Computed values

* α-GeSe (Pnma), interstitial Ag: DD-RSH-CAM (remark: a lower state may be missing; this method missed its lab check) highest stable charge 1 e, lowest stable charge -1 e
* amorphous In2O3, In atom (bonded to 5 O; to 6 O without the defect; 3.04 Å from the defect) at interstitial H (charge +1; as a hydroxyl; nearest metals In at 2.5 Å, In at 2.6 Å, In at 2.7 Å, In at 2.8 Å and In at 3.0 Å): LAK on r2SCAN geometries (remark: such values missed their lab check, which had only other elements; a learned potential made the glass) quadrupole coupling C_Q of ¹¹⁵In -125 MHz
* amorphous InGaZnO4 of low density (4.75 g/cm³), Zn atom (bonded to 4 O; 2.66 Å from the defect) at interstitial H (charge -1; as a hydroxyl; nearest metals In at 2.5 Å, Zn at 2.7 Å, Zn at 2.7 Å, In at 3.6 Å and Ga at 3.6 Å): r2SCAN (remark: such values missed their lab check; a learned potential made the glass; metals trap two of the electrons, and in HSE06 such forms are almost never as stable as charge +1) quadrupole coupling C_Q of ⁶⁷Zn 12.5 MHz, field-gradient asymmetry η 0.21
* amorphous In-Ga mixed oxide with a molar In-to-Ga ratio of 1:1, Ga atom (bonded to 4 O; 3.51 Å from the defect) at an O vacancy holding two H (charge +2; as one H on metal and a hydroxyl; the missing O was bonded to 3 Ga; nearest metals Ga at 1.9 Å, Ga at 2.0 Å, Ga at 2.4 Å, In at 3.3 Å and Ga at 3.3 Å): LAK on r2SCAN geometries (remark: such values missed their lab check; a learned potential made the glass) quadrupole coupling C_Q of ⁷¹Ga 13.2 MHz
* amorphous In-Zn oxide (In:Zn = 1:3), O atom (bonded to 1 In and 3 Zn; 3.59 Å from the defect) at an O vacancy (charge +2; the missing O was bonded to 2 In and 1 Zn; nearest metals In at 2.4 Å, In at 2.4 Å, Zn at 2.7 Å, Zn at 3.0 Å and Zn at 3.4 Å): LAK on r2SCAN geometries (remark: such values missed their lab check; a learned potential made the glass) quadrupole coupling C_Q of ¹⁷O -2.61 MHz
* amorphous Ga2O3, O atom (bonded to 3 Ga; 3.85 Å from the defect) (the lower in coupling of 2 such) at an O vacancy (charge +2; the missing O was bonded to 3 Ga; nearest metals Ga at 1.7 Å, Ga at 2.1 Å, Ga at 2.8 Å, Ga at 3.1 Å and Ga at 3.6 Å): HSE06 on r2SCAN geometries (remark: such values missed their lab check; a learned potential made the glass; includes a lasting rearrangement of the glass) quadrupole coupling C_Q of ¹⁷O 5.50 MHz
* 4H-SiC (P6_3mc, no. 186), P atom occupying a Si lattice site paired with a C-site vacancy, Si at the h site, C at the k site, total moment 0 μB for q = +3 and 1 μB for q = +2, metastable geometry for q = +2: r2SCAN (remark: the pair isn't bound at some charges; such values missed their lab check) emission width at 0 K (electron capture at charge +3) 0.36 eV
* Mo3Si (Pm-3n), Ag on Mo's site: r2SCAN Bader charge of Ag -0.34 e, magnetic moment of Ag 0 μB, relaxation volume 3.3 Å³, shortest Ag-Mo distance 2.54 Å, shortest Ag-Si distance 2.74 Å
* HCl(ads) + O(ads) → OH(ads) + Cl(ads) on Si/Ti-terminated Ti5Si3(0001): harmonic transition-state theory on optB88-vdW//rev-vdW-DF2 (remark: the same calculation in rev-vdW-DF2 missed its lab check on barriers; the program warned about an electronic state) log10 of the backward rate constant in s⁻¹ (300 °C, per site at unit coverages) 1.2
* cyclo[C(CH3)N(CH3)SiN(CH3)]* on Ni(111): rev-vdW-DF2 net Bader charge on the adsorbate 0.01 e, work function change on adsorption (one adsorbate per 0.85 nm²) -1.41 eV, highest harmonic wavenumber of the adsorbate 3034 cm-1
* reaction MoH2Cp2* → MoH2(Cp)* + (Cp)* on Mo(110) precovered with 11.4 NH per nm², A = 1.75 nm²: harmonic transition-state theory on r2SCAN+rVV10//rev-vdW-DF2 (remark: the same calculation in rev-vdW-DF2 missed its lab check on clean surfaces' barriers; it may split as it lands; may be too fast, as any rise to the separated fragments isn't counted) log10 of the forward rate constant in s⁻¹ (200 °C) -6.6, log10 of the forward rate constant in s⁻¹ (300 °C) -3.3, log10 of the forward rate constant in s⁻¹ (400 °C) -0.9
* CuInP2S6-type monolayer of CuGaP2Se6 at the transition state of uniform reversal with its dipole opposite to the polar form's, upward-polarized state, vertical D/ε0 field applied, sign positive up, ionic positions fixed: r2SCAN+rVV10 (remark: not checked against measurements) energy relative to its polar form at 2 V/nm 103.56 meV per 10-atom cell